Computed values

PET-MAD-S 1.6 (machine-learned potential) gives Mo₅W₄ [#139] a volume of 16 Å³/atom. SevenNet-l3i5 (machine-learned potential) gives MgSn2Pb2Se5 [Cm] a volume of 28 Å³/atom. BEEF-vdW predicts that BaSrIr2 [Pmc21] has a volume of 30 Å³/atom. DFT (PBEsol) predicts that PdCo₃ [#221] has a volume of 12 Å³/atom. SevenNet-l3i5 (machine-learned potential) gives Cu₂AgI₄ [#5] a volume of 34 Å³/atom. DFT (r2SCAN) predicts that PbCaBa [#62] has a volume of 39 Å³/atom. r2SCAN+rVV10 gives Ge₂O₃ [#148] a volume of 13 Å³/atom. PET-OMat-S (machine-learned potential) gives Co₃Fe [#139] a volume of 11 Å³/atom.